Relaxed structures from a DFT study of Ge on Zn's site in ZnS (F-43m)

They can include metastable forms and reference structures, such as a clean host or a free molecule. Learned potentials proposed many of the starting structures, and made any amorphous part.

A periodic cell (GeS108Zn107), relaxed in HSE06:
216
Lattice="0 16.1704 0 -16.1704 0 0 0 0 16.1704" pbc="T T T"
Zn -10.776 0.007 0.005
Zn -5.39 0.002 0.004
Zn -0.003 0.005 0.003
Zn -13.475 2.695 0.001
Zn -8.083 2.696 0.004
Zn -2.696 2.695 0.004
Zn -10.777 5.384 0.004
Zn -5.389 5.389 0.004
Zn -0.003 5.385 0.003
Zn -13.47 8.045 0.041
Zn -8.08 8.082 0.003
Zn -2.7 8.082 0.003
Zn -10.732 10.777 0.05
Zn -5.39 10.78 0.001
Zn -0.04 10.785 0.04
Zn -13.478 13.523 0.049
Zn -8.078 13.48 0.005
Zn -2.701 13.478 0.003
S -14.825 1.351 1.35
S -12.126 4.039 1.35
S -9.431 6.737 1.349
S -4.046 12.13 1.35
S -1.349 14.824 1.349
S -4.042 1.349 1.35
S -9.428 1.352 1.352
S -6.736 4.043 1.35
S -1.351 4.04 1.351
S -14.829 6.709 1.376
S -4.045 6.734 1.351
S -12.124 9.43 1.352
S -6.734 9.431 1.35
S -1.375 9.427 1.375
S -14.826 12.131 1.351
S -9.397 12.136 1.383
S -6.733 14.828 1.353
S -12.119 14.858 1.382
Zn -13.48 0.02 2.715
Zn -8.083 0.003 2.698
Zn -2.696 0.001 2.696
Zn -10.776 2.696 2.697
Zn -5.39 2.695 2.697
Zn -0.004 2.696 2.696
Zn -13.471 5.374 2.712
Zn -8.084 5.389 2.696
Zn -2.697 5.389 2.697
Zn -10.777 8.082 2.701
Zn -5.389 8.081 2.697
Zn -0.003 8.082 2.7
Zn -13.475 10.781 2.696
Zn -8.065 10.776 2.716
Zn -2.711 10.784 2.711
Zn -10.775 13.48 2.702
Zn -5.39 13.479 2.697
Zn -0.003 13.479 2.701
S -6.736 1.349 4.044
S -1.35 1.349 4.042
S -14.828 4.036 4.049
S -9.429 4.043 4.043
S -4.043 4.042 4.043
S -12.126 6.735 4.046
S -6.736 6.735 4.042
S -1.351 6.734 4.045
S -14.823 9.433 4.042
S -9.43 9.431 4.047
S -4.049 9.428 4.049
S -12.127 12.129 4.042
S -1.35 12.13 4.046
S -14.825 14.826 4.046
S -9.428 14.828 4.047
S -4.043 14.826 4.042
S -12.122 1.356 4.051
S -6.729 12.133 4.052
Zn -10.776 0.001 5.392
Zn -5.391 0.001 5.39
Zn -0.004 0.003 5.389
Zn -13.476 2.696 5.389
Zn -8.084 2.695 5.39
Zn -2.697 2.695 5.39
Zn -10.776 5.388 5.39
Zn -5.39 5.389 5.39
Zn -0.004 5.389 5.39
Zn -13.475 8.084 5.391
Zn -8.083 8.081 5.39
Zn -2.696 8.081 5.39
Zn -10.78 10.78 5.391
Zn -5.389 10.78 5.389
Zn -0.001 10.78 5.39
Zn -13.475 13.476 5.39
Zn -8.084 13.479 5.391
Zn -2.697 13.479 5.389
S -9.43 1.347 6.738
S -4.044 1.349 6.736
S -14.828 1.357 6.728
S -12.122 4.034 6.729
S -6.736 4.041 6.736
S -1.35 4.043 6.736
S -14.825 6.735 6.734
S -9.427 6.733 6.733
S -4.042 6.735 6.737
S -12.128 9.432 6.739
S -6.729 9.428 6.729
S -1.35 9.431 6.734
S -14.823 12.128 6.738
S -9.431 12.13 6.735
S -4.052 12.134 6.729
S -12.126 14.825 6.735
S -6.738 14.826 6.738
S -1.353 14.828 6.733
Zn -13.471 0.02 8.065
Zn -8.085 0 8.085
Zn -2.698 0.003 8.083
Zn -10.776 2.694 8.084
Zn -5.39 2.695 8.084
Zn -0.004 2.696 8.083
Zn -13.48 5.37 8.065
Zn -8.083 5.387 8.083
Zn -2.696 5.389 8.084
Zn -10.776 8.08 8.078
Zn -5.389 8.081 8.083
Zn -0.003 8.082 8.08
Zn -13.476 10.78 8.086
Zn -8.066 10.784 8.066
Zn -2.716 10.776 8.064
Zn -10.779 13.476 8.083
Zn -5.392 13.479 8.084
Zn -0.005 13.48 8.078
S -6.738 1.347 9.43
S -12.126 1.35 9.431
S -1.353 1.353 9.427
S -14.825 4.039 9.43
S -9.428 4.038 9.428
S -4.043 4.043 9.429
S -12.119 6.703 9.398
S -6.733 6.733 9.427
S -1.348 6.737 9.432
S -14.826 9.43 9.431
S -9.399 9.424 9.4
S -4.046 9.431 9.43
S -12.126 12.129 9.434
S -6.735 12.13 9.431
S -1.383 12.137 9.397
S -9.433 14.823 9.433
S -4.048 14.828 9.427
S -14.831 14.857 9.399
Zn -13.478 8.036 10.733
Zn -10.737 10.778 10.737
Zn -0.05 10.778 10.732
Zn -13.478 13.519 10.736
Zn -10.779 0.003 10.779
Zn -5.392 0.002 10.776
Zn -0.005 0.007 10.775
Zn -13.475 2.695 10.779
Zn -8.084 2.694 10.776
Zn -2.697 2.696 10.776
Zn -10.775 5.383 10.775
Zn -5.389 5.388 10.776
Zn -0.003 5.385 10.777
Zn -8.078 8.08 10.775
Zn -2.701 8.082 10.777
Zn -5.39 10.78 10.779
Zn -8.082 13.476 10.779
Zn -2.702 13.48 10.775
S -11.998 9.294 11.999
S -14.964 12.26 11.996
S -14.823 1.347 12.127
S -9.431 1.35 12.126
S -4.052 1.357 12.122
S -12.127 4.043 12.127
S -6.729 4.034 12.122
S -1.35 4.039 12.126
S -14.825 6.734 12.124
S -9.397 6.702 12.119
S -4.046 6.735 12.126
S -6.738 9.432 12.127
S -1.351 9.43 12.124
S -9.433 12.129 12.127
S -4.042 12.128 12.127
S -12.127 14.822 12.126
S -6.735 14.825 12.126
S -1.383 14.859 12.119
Zn -13.476 -0.001 13.476
Zn -8.066 0.019 13.471
Zn -2.716 0.021 13.48
Zn -10.779 2.695 13.475
Zn -5.389 2.696 13.476
Zn -0.001 2.695 13.475
Zn -13.475 5.389 13.475
Zn -8.065 5.37 13.48
Zn -2.711 5.374 13.471
Zn -10.732 8.035 13.479
Zn -0.04 8.045 13.471
Zn -5.39 8.085 13.475
Ge -13.465 10.793 13.462
Zn -8.086 10.78 13.476
Zn -2.696 10.781 13.475
Zn -10.737 13.518 13.478
Zn -5.39 13.476 13.475
Zn -0.05 13.524 13.478
S -12.127 1.347 14.823
S -6.729 1.356 14.828
S -1.35 1.351 14.825
S -14.823 4.043 14.823
S -9.43 4.038 14.825
S -4.049 4.036 14.828
S -12.124 6.733 14.826
S -6.733 6.735 14.825
S -1.375 6.71 14.829
S -9.43 9.429 14.827
S -4.042 9.433 14.823
S -6.738 12.128 14.823
S -1.351 12.131 14.826
S -14.826 14.825 14.826
S -4.046 14.826 14.825
S -9.4 14.856 14.831
S -14.934 9.321 14.935
S -11.998 12.256 14.962

A periodic cell (GeS108Zn107, charge +1, net moment 1 μB), relaxed in HSE06:
216
Lattice="0 16.1704 0 -16.1704 0 0 0 0 16.1704" pbc="T T T"
Zn -10.762 0 0
Zn -5.408 0 0
Ge 0.002 0.002 -0.001
Zn -8.085 2.699 0
Zn -2.739 2.739 0.033
Zn -5.399 5.399 0.002
Zn 0 5.408 0
Zn -13.471 8.085 0
Zn -8.085 8.085 0
Zn -2.699 8.085 0
Zn -10.772 10.772 0.002
Zn -5.398 10.772 -0.002
Zn 0 10.762 0
Zn -13.432 13.432 0.033
Zn -8.085 13.471 0
S -9.43 1.349 1.349
S -4.051 1.347 1.347
S -6.739 4.044 1.347
S -1.347 4.051 1.347
S -14.822 6.74 1.348
S -9.431 6.74 1.349
S -4.044 6.739 1.347
S -12.126 9.432 1.347
S -6.739 9.431 1.349
S -1.348 9.43 1.349
S -14.823 12.119 1.347
S -9.432 12.126 1.347
S -12.12 14.823 1.347
S -6.74 14.822 1.349
S -14.783 1.387 1.389
S -12.121 4.049 1.353
S -4.048 12.122 1.353
S -1.384 14.786 1.384
Zn -8.085 0 2.699
Zn -2.737 0.034 2.738
Zn -10.77 2.698 2.698
Zn -5.403 2.704 2.704
Zn -0.033 2.739 2.739
Zn -13.473 5.401 2.698
Zn -8.085 5.393 2.698
Zn -2.704 5.402 2.704
Zn -10.777 8.085 2.698
Zn -5.393 8.085 2.698
Zn 0 8.085 2.699
Zn -13.466 10.768 2.704
Zn -8.085 10.777 2.698
Zn -2.697 10.77 2.698
Zn -16.137 13.433 2.738
Zn -10.768 13.466 2.704
Zn -5.401 13.473 2.698
Zn -13.432 16.138 2.739
S -6.739 1.347 4.044
S -12.121 1.354 4.049
S -14.817 4.05 4.049
S -9.431 4.044 4.044
S -4.042 4.043 4.043
S -12.126 6.739 4.044
S -6.737 6.738 4.043
S -1.347 6.739 4.044
S -14.823 9.432 4.044
S -9.432 9.433 4.043
S -4.044 9.432 4.044
S -12.128 12.128 4.043
S -6.739 12.127 4.044
S -1.353 12.122 4.048
S -9.432 14.823 4.044
S -4.048 14.817 4.048
S -1.347 1.347 4.051
S -14.823 14.823 4.051
Zn -5.398 0.002 5.398
Zn 0 0 5.408
Zn -13.473 2.698 5.401
Zn -8.085 2.698 5.393
Zn -2.704 2.704 5.403
Zn -10.778 5.392 5.393
Zn -5.393 5.393 5.393
Zn -0.002 5.399 5.399
Zn -13.473 8.085 5.393
Zn -8.085 8.085 5.392
Zn -2.698 8.085 5.393
Zn -16.169 10.772 5.398
Zn -10.778 10.778 5.393
Zn -5.392 10.778 5.392
Zn -13.466 13.466 5.403
Zn -8.085 13.473 5.393
Zn -2.697 13.473 5.401
Zn -10.772 16.169 5.399
S -14.822 1.349 6.74
S -9.431 1.349 6.74
S -4.044 1.347 6.739
S -12.126 4.044 6.739
S -6.738 4.044 6.738
S -1.347 4.044 6.739
S -14.821 6.74 6.74
S -9.432 6.738 6.738
S -4.043 6.738 6.738
S -12.127 9.433 6.738
S -6.738 9.433 6.738
S -1.349 9.431 6.739
S -14.823 12.126 6.739
S -9.432 12.127 6.738
S -4.044 12.127 6.739
S -12.126 14.824 6.739
S -6.739 14.821 6.739
S -1.348 14.822 6.74
Zn -13.471 0 8.085
Zn -8.085 0 8.085
Zn -2.699 0 8.085
Zn -10.777 2.698 8.086
Zn -5.393 2.698 8.085
Zn 0 2.699 8.085
Zn -13.473 5.393 8.086
Zn -8.085 5.392 8.085
Zn -2.698 5.393 8.085
Zn -10.779 8.085 8.085
Zn -5.392 8.085 8.085
Zn 0 8.085 8.085
Zn -13.473 10.777 8.085
Zn -8.085 10.779 8.085
Zn -2.698 10.777 8.085
Zn -10.777 13.473 8.085
Zn -5.393 13.473 8.085
Zn 0 13.471 8.085
S -12.126 1.347 9.432
S -6.739 1.349 9.431
S -1.348 1.349 9.43
S -14.823 4.044 9.432
S -9.433 4.044 9.433
S -4.044 4.044 9.431
S -12.127 6.738 9.433
S -6.738 6.738 9.432
S -1.349 6.74 9.431
S -14.821 9.431 9.431
S -9.432 9.432 9.432
S -4.043 9.433 9.433
S -12.126 12.126 9.431
S -6.737 12.127 9.433
S -1.347 12.126 9.432
S -14.822 14.822 9.43
S -9.431 14.821 9.431
S -4.044 14.823 9.432
Zn -10.772 0.002 10.772
Zn 0 0 10.763
Zn -13.467 2.704 10.768
Zn -8.086 2.698 10.777
Zn -2.698 2.698 10.77
Zn -16.169 5.399 10.772
Zn -10.778 5.393 10.778
Zn -5.392 5.392 10.778
Zn -13.473 8.085 10.777
Zn -8.085 8.085 10.779
Zn -2.698 8.085 10.777
Zn -10.778 10.778 10.778
Zn -5.393 10.778 10.778
Zn -0.002 10.772 10.772
Zn -13.473 13.473 10.77
Zn -8.085 13.473 10.777
Zn -2.704 13.466 10.768
Zn -5.399 16.169 10.772
S -14.823 1.347 12.12
S -9.432 1.347 12.126
S -4.049 1.354 12.121
S -12.128 4.042 12.128
S -6.739 4.044 12.126
S -1.353 4.049 12.121
S -14.823 6.739 12.126
S -9.433 6.738 12.127
S -4.044 6.739 12.126
S -12.126 9.431 12.126
S -6.738 9.433 12.127
S -1.347 9.432 12.126
S -14.817 12.121 12.121
S -9.431 12.126 12.126
S -4.042 12.128 12.128
S -12.121 14.817 12.121
S -6.739 14.824 12.126
S -1.347 14.823 12.12
Zn -13.433 0.032 13.433
Zn -16.138 2.738 13.433
Zn -0.033 13.431 13.432
Zn -2.739 16.137 13.432
Zn -8.085 0 13.471
Zn -10.768 2.704 13.467
Zn -5.401 2.698 13.473
Zn -13.467 5.402 13.467
Zn -8.086 5.393 13.473
Zn -2.698 5.401 13.473
Zn -10.777 8.085 13.473
Zn -5.393 8.085 13.473
Zn 0 8.085 13.471
Zn -13.473 10.77 13.473
Zn -8.085 10.777 13.473
Zn -2.704 10.768 13.467
Zn -10.77 13.473 13.473
Zn -5.403 13.466 13.467
S -12.12 1.347 14.823
S -6.74 1.349 14.822
S -1.389 1.387 14.783
S -9.432 4.044 14.823
S -4.049 4.049 14.817
S -14.823 4.05 14.823
S -12.126 6.739 14.823
S -6.739 6.74 14.821
S -1.348 6.74 14.822
S -14.822 9.43 14.822
S -9.431 9.431 14.821
S -4.044 9.432 14.823
S -12.121 12.121 14.817
S -6.739 12.126 14.824
S -1.347 12.119 14.823
S -14.784 14.782 14.783
S -9.43 14.822 14.822
S -4.051 14.823 14.823
Zn -13.433 2.738 16.139
Zn -2.738 13.433 16.137
Zn -10.772 5.399 16.169

A periodic cell (GeS108Zn107, charge +2), relaxed in HSE06:
216
Lattice="0 16.1704 0 -16.1704 0 0 0 0 16.1704" pbc="T T T"
Zn -10.742 0 0
Zn -5.429 0 0
Ge 0 0 0
Zn -8.085 2.703 0
Zn -10.779 5.391 0
Zn -5.391 5.391 -0.001
Zn 0 5.429 0
Zn -13.467 8.085 0
Zn -8.085 8.085 0
Zn -2.703 8.085 0
Zn 0 10.742 0
Zn -10.779 10.779 -0.001
Zn -5.391 10.779 0.001
Zn -8.085 13.467 0
Zn -2.746 2.746 0.074
Zn -13.425 13.424 0.074
S -14.875 1.295 1.294
S -9.426 1.35 1.35
S -4.061 1.345 1.345
S -6.737 4.045 1.345
S -1.345 4.061 1.345
S -14.82 6.744 1.35
S -9.436 6.734 1.346
S -4.045 6.737 1.345
S -12.126 9.433 1.345
S -6.734 9.436 1.347
S -1.35 9.426 1.35
S -14.826 12.11 1.345
S -9.433 12.126 1.345
S -12.109 14.826 1.345
S -6.744 14.821 1.35
S -1.295 14.875 1.295
S -12.144 4.026 1.351
S -4.026 12.144 1.351
Zn -8.085 0 2.703
Zn -2.746 0.073 2.746
Zn -10.767 2.696 2.696
Zn -5.413 2.712 2.712
Zn -0.074 2.746 2.746
Zn -13.475 5.403 2.696
Zn -8.086 5.395 2.697
Zn -2.712 5.413 2.712
Zn -10.776 8.084 2.697
Zn -5.395 8.086 2.697
Zn 0 8.085 2.703
Zn -13.459 10.757 2.712
Zn -8.084 10.776 2.698
Zn -2.696 10.767 2.696
Zn -16.097 13.424 2.746
Zn -10.757 13.458 2.712
Zn -5.404 13.475 2.696
Zn -13.425 16.097 2.746
S -6.737 1.345 4.045
S -12.144 1.351 4.026
S -14.819 4.026 4.026
S -9.435 4.041 4.041
S -4.042 4.042 4.042
S -12.13 6.736 4.041
S -6.738 6.738 4.042
S -1.345 6.737 4.045
S -14.826 9.433 4.045
S -9.433 9.433 4.042
S -4.041 9.434 4.041
S -12.128 12.128 4.042
S -6.736 12.129 4.041
S -1.351 12.144 4.026
S -9.433 14.826 4.045
S -4.026 14.819 4.026
S -1.345 1.345 4.061
S -14.826 14.825 4.061
Zn -10.779 0.001 5.391
Zn -5.391 -0.001 5.391
Zn 0 0 5.429
Zn -13.475 2.696 5.403
Zn -8.086 2.697 5.395
Zn -2.712 2.712 5.413
Zn -10.778 5.392 5.392
Zn -5.395 5.395 5.395
Zn 0.001 5.391 5.391
Zn -13.473 8.084 5.395
Zn -8.085 8.085 5.393
Zn -2.697 8.086 5.395
Zn -10.775 10.775 5.395
Zn -5.392 10.778 5.392
Zn -0.001 10.779 5.391
Zn -13.458 13.458 5.413
Zn -8.084 13.473 5.395
Zn -2.696 13.475 5.404
S -14.82 1.35 6.744
S -9.436 1.347 6.734
S -4.045 1.345 6.737
S -12.129 4.041 6.736
S -6.738 4.042 6.738
S -1.345 4.045 6.737
S -14.824 6.734 6.734
S -9.433 6.737 6.737
S -4.042 6.738 6.738
S -12.128 9.433 6.738
S -6.737 9.433 6.737
S -1.347 9.436 6.734
S -14.826 12.126 6.737
S -9.433 12.129 6.738
S -4.041 12.129 6.736
S -12.126 14.826 6.737
S -6.734 14.824 6.734
S -1.35 14.821 6.744
Zn -13.467 0 8.085
Zn -8.085 0 8.085
Zn -2.703 0 8.085
Zn -10.776 2.697 8.084
Zn -5.395 2.697 8.086
Zn 0 2.703 8.085
Zn -13.473 5.395 8.084
Zn -8.085 5.393 8.085
Zn -2.697 5.394 8.086
Zn -10.778 8.085 8.085
Zn -5.393 8.085 8.085
Zn 0 8.085 8.085
Zn -13.473 10.776 8.086
Zn -8.085 10.778 8.085
Zn -2.697 10.776 8.084
Zn -10.776 13.473 8.086
Zn -5.395 13.473 8.084
Zn 0 13.467 8.085
S -12.125 1.345 9.433
S -6.734 1.347 9.436
S -1.35 1.35 9.426
S -14.826 4.045 9.433
S -9.433 4.042 9.433
S -4.041 4.041 9.434
S -12.128 6.738 9.433
S -6.737 6.737 9.433
S -1.346 6.734 9.436
S -14.824 9.436 9.436
S -9.433 9.433 9.433
S -4.042 9.433 9.433
S -12.13 12.13 9.434
S -6.738 12.129 9.433
S -1.345 12.126 9.433
S -14.82 14.821 9.426
S -9.436 14.824 9.436
S -4.045 14.826 9.433
Zn 0 0 10.742
Zn -10.779 0 10.779
Zn -5.391 0.001 10.779
Zn -13.458 2.712 10.757
Zn -8.084 2.697 10.776
Zn -2.696 2.696 10.767
Zn -10.775 5.395 10.775
Zn -5.392 5.392 10.778
Zn 0 5.391 10.779
Zn -13.473 8.086 10.776
Zn -8.085 8.085 10.778
Zn -2.697 8.084 10.776
Zn -10.778 10.778 10.778
Zn -5.395 10.775 10.775
Zn 0.001 10.779 10.779
Zn -13.475 13.475 10.767
Zn -8.086 13.473 10.776
Zn -2.712 13.458 10.757
S -14.825 1.345 12.109
S -9.433 1.345 12.125
S -4.026 1.351 12.144
S -12.128 4.042 12.128
S -6.736 4.041 12.129
S -1.351 4.026 12.144
S -14.826 6.737 12.125
S -9.433 6.738 12.128
S -4.041 6.736 12.129
S -12.129 9.435 12.129
S -6.738 9.433 12.128
S -1.345 9.433 12.126
S -14.819 12.144 12.144
S -9.435 12.13 12.13
S -4.042 12.128 12.128
S -12.144 14.819 12.144
S -6.737 14.826 12.126
S -1.345 14.826 12.109
Zn -13.425 0.074 13.425
Zn -16.097 2.746 13.425
Zn -0.074 13.424 13.424
Zn -2.746 16.097 13.424
Zn -8.085 0 13.468
Zn -10.757 2.712 13.458
Zn -5.403 2.696 13.475
Zn -13.458 5.413 13.458
Zn -8.084 5.395 13.473
Zn -2.696 5.403 13.475
Zn -10.776 8.086 13.473
Zn -5.395 8.084 13.473
Zn 0 8.085 13.467
Zn -13.475 10.767 13.475
Zn -8.086 10.776 13.473
Zn -2.712 10.757 13.458
Zn -10.767 13.475 13.475
Zn -5.413 13.458 13.458
S -12.109 1.345 14.825
S -6.744 1.35 14.82
S -9.433 4.045 14.826
S -4.026 4.026 14.819
S -14.825 4.061 14.825
S -12.125 6.737 14.826
S -6.734 6.734 14.824
S -1.35 6.744 14.82
S -14.82 9.427 14.82
S -9.436 9.436 14.824
S -4.045 9.433 14.826
S -12.144 12.144 14.819
S -6.737 12.126 14.826
S -1.345 12.11 14.826
S -9.426 14.821 14.82
S -4.061 14.825 14.826
S -1.294 1.295 14.875
S -14.875 14.876 14.875
Zn -13.425 2.746 16.097
Zn -2.746 13.424 16.097

A periodic cell (GeS108Zn107, charge +1, net moment 1 μB), relaxed in HSE06:
216
Lattice="0 16.1704 0 -16.1704 0 0 0 0 16.1704" pbc="T T T"
Zn -10.763 0 0
Zn -5.408 0 0
Zn -8.085 2.699 0
Zn -2.739 2.739 0.033
Zn -5.399 5.399 0.001
Zn 0 5.408 0
Zn -13.471 8.085 0
Zn -8.085 8.085 0
Zn -2.699 8.085 0
Zn -10.772 10.772 0.001
Zn 0 10.762 -0.001
Zn -13.432 13.432 0.032
Zn -8.085 13.471 0
S -9.43 1.349 1.348
S -4.051 1.348 1.347
S -6.739 4.044 1.346
S -1.347 4.051 1.347
S -14.822 6.74 1.348
S -9.431 6.74 1.349
S -4.044 6.739 1.346
S -12.126 9.432 1.346
S -6.739 9.431 1.349
S -1.349 9.43 1.348
S -14.823 12.12 1.347
S -9.432 12.126 1.346
S -12.12 14.823 1.347
S -6.74 14.822 1.348
S -14.784 1.387 1.388
S -12.121 4.049 1.353
S -4.048 12.122 1.353
S -1.384 14.786 1.384
Zn -8.085 0 2.699
Zn -2.738 0.034 2.737
Zn -10.77 2.698 2.697
Zn -5.403 2.704 2.704
Zn -0.033 2.739 2.739
Zn -13.473 5.401 2.697
Zn -8.085 5.393 2.697
Zn -2.704 5.403 2.704
Zn -10.777 8.086 2.697
Zn -5.393 8.085 2.697
Zn 0 8.085 2.699
Zn -13.467 10.768 2.703
Zn -8.085 10.777 2.697
Zn -2.698 10.77 2.697
Zn -16.137 13.433 2.737
Zn -10.768 13.467 2.703
Zn -5.401 13.473 2.697
Zn -13.432 16.138 2.738
S -6.739 1.347 4.044
S -12.121 1.354 4.049
S -14.817 4.05 4.049
S -9.431 4.044 4.044
S -4.043 4.043 4.042
S -12.126 6.739 4.044
S -6.738 6.738 4.043
S -1.347 6.739 4.044
S -14.824 9.432 4.044
S -9.433 9.433 4.043
S -4.044 9.432 4.043
S -12.128 12.128 4.042
S -6.739 12.127 4.043
S -1.353 12.122 4.048
S -9.432 14.824 4.044
S -4.048 14.817 4.048
S -1.347 1.348 4.051
S -14.823 14.823 4.05
Zn -10.772 -0.001 5.398
Zn -5.398 0.002 5.398
Zn 0 0 5.408
Zn -13.473 2.698 5.4
Zn -8.085 2.698 5.393
Zn -2.704 2.704 5.402
Zn -10.778 5.393 5.392
Zn -5.393 5.393 5.392
Zn -0.002 5.399 5.398
Zn -13.473 8.085 5.393
Zn -8.085 8.085 5.391
Zn -2.698 8.085 5.393
Zn -10.778 10.778 5.392
Zn -5.392 10.778 5.392
Zn 0.002 10.772 5.398
Zn -13.467 13.467 5.402
Zn -8.085 13.473 5.393
Zn -2.698 13.473 5.4
S -14.822 1.349 6.74
S -9.431 1.35 6.739
S -4.044 1.347 6.738
S -12.126 4.044 6.739
S -6.738 4.044 6.737
S -1.347 4.044 6.738
S -14.821 6.74 6.739
S -9.432 6.738 6.737
S -4.043 6.738 6.737
S -12.127 9.433 6.737
S -6.738 9.433 6.737
S -1.349 9.431 6.739
S -14.824 12.126 6.738
S -9.433 12.127 6.737
S -4.044 12.127 6.738
S -12.126 14.824 6.738
S -6.739 14.821 6.739
S -1.349 14.822 6.74
Zn -13.471 0 8.085
Zn -8.085 0 8.085
Zn -2.699 0 8.085
Zn -10.777 2.698 8.085
Zn -5.393 2.698 8.085
Zn 0 2.699 8.085
Zn -13.473 5.393 8.085
Zn -8.085 5.392 8.085
Zn -2.698 5.393 8.085
Zn -10.779 8.085 8.085
Zn -5.392 8.085 8.085
Zn 0 8.085 8.085
Zn -13.473 10.777 8.085
Zn -8.085 10.779 8.085
Zn -2.698 10.777 8.085
Zn -10.777 13.473 8.085
Zn -5.393 13.473 8.085
Zn 0 13.471 8.085
S -12.126 1.347 9.431
S -6.74 1.35 9.43
S -1.348 1.349 9.43
S -14.823 4.044 9.431
S -9.433 4.044 9.432
S -4.044 4.044 9.431
S -12.127 6.738 9.432
S -6.738 6.738 9.432
S -1.349 6.74 9.43
S -14.821 9.431 9.43
S -9.432 9.433 9.432
S -4.043 9.433 9.432
S -12.126 12.126 9.431
S -6.738 12.127 9.432
S -1.347 12.126 9.431
S -14.822 14.822 9.43
S -9.431 14.821 9.43
S -4.044 14.824 9.431
Zn -10.772 0.002 10.771
Zn -5.399 -0.002 10.771
Zn 0 0 10.762
Zn -13.467 2.704 10.768
Zn -8.086 2.698 10.777
Zn -2.698 2.698 10.769
Zn -10.778 5.393 10.777
Zn -5.393 5.393 10.778
Zn 0.002 5.399 10.771
Zn -13.473 8.085 10.777
Zn -8.085 8.085 10.778
Zn -2.698 8.086 10.777
Zn -10.778 10.778 10.778
Zn -5.393 10.778 10.777
Zn -0.002 10.772 10.771
Zn -13.473 13.473 10.769
Zn -8.085 13.473 10.777
Zn -2.704 13.467 10.768
S -14.823 1.347 12.12
S -9.432 1.347 12.126
S -4.049 1.354 12.121
S -12.128 4.043 12.127
S -6.739 4.044 12.126
S -1.353 4.049 12.121
S -14.823 6.739 12.126
S -9.433 6.738 12.126
S -4.044 6.739 12.126
S -12.126 9.431 12.126
S -6.738 9.433 12.126
S -1.347 9.432 12.126
S -14.817 12.121 12.12
S -9.431 12.127 12.126
S -4.043 12.128 12.127
S -12.121 14.817 12.121
S -6.739 14.824 12.126
S -1.347 14.823 12.119
Zn -13.433 0.032 13.432
Zn -16.138 2.738 13.432
Zn -0.033 13.432 13.431
Zn -2.739 16.137 13.431
Zn -8.085 0 13.471
Zn -10.769 2.704 13.466
Zn -5.401 2.698 13.472
Zn -13.467 5.402 13.466
Zn -8.086 5.393 13.472
Zn -2.698 5.401 13.472
Zn -10.777 8.085 13.472
Zn -5.393 8.085 13.472
Zn 0 8.085 13.471
Zn -13.473 10.77 13.472
Zn -8.085 10.777 13.472
Zn -2.704 10.768 13.466
Zn -10.77 13.473 13.472
Zn -5.403 13.467 13.466
S -12.12 1.347 14.823
S -6.74 1.349 14.821
S -1.389 1.387 14.783
S -9.432 4.044 14.823
S -4.049 4.05 14.816
S -14.823 4.05 14.823
S -12.126 6.739 14.823
S -6.74 6.74 14.821
S -1.349 6.74 14.821
S -14.822 9.43 14.821
S -9.431 9.431 14.821
S -4.044 9.432 14.823
S -12.121 12.121 14.816
S -6.739 12.126 14.823
S -1.347 12.12 14.822
S -14.783 14.782 14.783
S -9.43 14.822 14.821
S -4.051 14.823 14.822
Zn -13.433 2.738 16.138
Zn -2.738 13.433 16.136
Ge 0.001 0.001 16.169
Zn -10.772 5.399 16.168
Zn -5.398 10.772 16.168
